Computed values

* Nb3P (I-4): DFT (r2SCAN) field gradient Vzz (P) 2.27 ×10²¹ V/m², field gradient's asymmetry (P) 0.37
* Ta<sub>3</sub>Nb<sub>6</sub>Mo (P2<sub>1</sub>/m): DFT (r2SCAN) field gradient Vzz (Mo) 1.65 ×10²¹ V/m², field gradient's asymmetry (Mo) 0.74, quadrupole coupling size (Mo) 0.878 MHz, highest NQR line (Mo) 0.242 MHz
* Li<sub>8</sub>SrCd<sub>4</sub> (I4/mmm): DFT (r2SCAN) field gradient Vzz (Sr) 2.53 ×10²¹ V/m², field gradient's asymmetry (Sr) 0.00, quadrupole coupling size (Sr) 18.7 MHz, highest NQR line (Sr) 3.11 MHz, field gradient Vzz (Cd) -3.77 ×10²¹ V/m², field gradient's asymmetry (Cd) 0.22
* C<sub>4</sub>H<sub>7</sub>CdN<sub>3</sub>O<sub>6</sub>S (P-1): r²SCAN+rVV10 field gradient Vzz (Cd) -5.55 ×10²¹ V/m², field gradient's asymmetry (Cd) 0.83, field gradient Vzz (S) 23.0 ×10²¹ V/m², field gradient's asymmetry (S) 0.64, quadrupole coupling size (S) 38.5 MHz, highest NQR line (S) 20.5 MHz
* NaCeAu<sub>2</sub>P<sub>2</sub> (P-3m1): DFT (r2SCAN) field gradient Vzz (Na) -0.19 ×10²¹ V/m², field gradient's asymmetry (Na) 0.00, quadrupole coupling size (Na) 0.484 MHz, highest NQR line (Na) 0.242 MHz, field gradient Vzz (P) -4.69 ×10²¹ V/m², field gradient's asymmetry (P) 0.00
* NaCuScCl5 (C2/c): DFT (r2SCAN) field gradient Vzz (Na) 0.96 ×10²¹ V/m², field gradient's asymmetry (Na) 0.99, quadrupole coupling size (Na) 2.41 MHz, highest NQR line (Na) 1.39 MHz, field gradient Vzz (Cu) 1.25 ×10²¹ V/m², field gradient's asymmetry (Cu) 0.07
* Mg<sub>5</sub>Pt<sub>2</sub>Bi<sub>2</sub> (Cmce): DFT (r2SCAN) field gradient Vzz (Bi) -18.9 ×10²¹ V/m², field gradient's asymmetry (Bi) 0.70, quadrupole coupling size (Bi) 193 MHz, highest NQR line (Bi) 30.8 MHz
* LaCe<sub>2</sub>PbSn<sub>6</sub> (Cmmm): DFT (r2SCAN) field gradient Vzz (La) 2.39 ×10²¹ V/m², field gradient's asymmetry (La) 0.84, quadrupole coupling size (La) 11.9 MHz, highest NQR line (La) 2.35 MHz, field gradient Vzz (Pb) 44.5 ×10²¹ V/m², field gradient's asymmetry (Pb) 0.01
* LaAgAuSi<sub>2</sub> (I-4m2): DFT (r2SCAN) field gradient Vzz (La) 1.70 ×10²¹ V/m², field gradient's asymmetry (La) 0.00, quadrupole coupling size (La) 8.49 MHz, highest NQR line (La) 1.82 MHz, field gradient Vzz (Ag) -3.84 ×10²¹ V/m², field gradient's asymmetry (Ag) 0.00
* C<sub>14</sub>H<sub>10</sub>N<sub>2</sub> (P2<sub>1</sub>/c): r²SCAN+rVV10 field gradient Vzz (N) -8.10 ×10²¹ V/m², field gradient's asymmetry (N) 0.16, quadrupole coupling size (N) 4.00 MHz, highest NQR line (N) 3.16 MHz
* Sr<sub>3</sub>PbH<sub>2</sub> (Cmcm): r²SCAN+rVV10 field gradient Vzz (Pb) -18.3 ×10²¹ V/m², field gradient's asymmetry (Pb) 0.07, field gradient Vzz (H) -0.022 ×10²¹ V/m², field gradient's asymmetry (H) 0.51, quadrupole coupling size (H) 0.0015 MHz, highest NQR line (H) 0.0014 MHz
* SrYCu2 (P4/mmm): DFT (r2SCAN) field gradient Vzz (Sr) -5.09 ×10²¹ V/m², field gradient's asymmetry (Sr) 0.00, quadrupole coupling size (Sr) 37.6 MHz, highest NQR line (Sr) 6.26 MHz, field gradient Vzz (Y) 5.53 ×10²¹ V/m², field gradient's asymmetry (Y) 0.00
* Y<sub>5</sub>Rh<sub>2</sub>Ir (Pbam): DFT (r2SCAN) field gradient Vzz (Rh) -2.78 ×10²¹ V/m², field gradient's asymmetry (Rh) 0.67
* Nb3Al2 (P4/mbm): DFT (r2SCAN) field gradient Vzz (Al) 1.06 ×10²¹ V/m², field gradient's asymmetry (Al) 0.54, quadrupole coupling size (Al) 3.77 MHz, highest NQR line (Al) 1.08 MHz
* In<sub>2</sub>GeI<sub>8</sub> (C2/m): r²SCAN+rVV10 field gradient Vzz (In) -4.96 ×10²¹ V/m², field gradient's asymmetry (In) 0.91, quadrupole coupling size (In) 92.6 MHz, highest NQR line (In) 14.3 MHz, field gradient Vzz (Ge) 2.15 ×10²¹ V/m², field gradient's asymmetry (Ge) 0.32
* Mg(NO3)3 (Cc): DFT (r2SCAN) field gradient Vzz (Mg) 0.31 ×10²¹ V/m², field gradient's asymmetry (Mg) 0.65, quadrupole coupling size (Mg) 1.50 MHz, highest NQR line (Mg) 0.422 MHz